Calculated properties

r²SCAN ΔSCF on r²SCAN+rVV10 geometries run on fluorinated monoclinic HfO2(-111) surface (18.3 F/nm²), surface Hf atom (bonded to 4 F and 4 O, and to N of the adsorbate; 2.5 Å below the adsorbate-free surface's top heavy atom) beside intact adsorbed benzotriazole, coverage 0.76 per nm² (remark: its lab check passed, but had no case like this; the surface is metastable, as it has a lower form; a bond of the surface opens; less sure for a transition metal in a compound) finished: ΔBE(Hf 4f7/2) vs. the substrate peak = 1.06 eV, Hf 4f7/2 CLS in the initial-state approximation, relative to the substrate peak = 1.01 eV, Hf 4f7/2 XPS shift due to final-state effects, measured from the substrate's own peak = 0.05 eV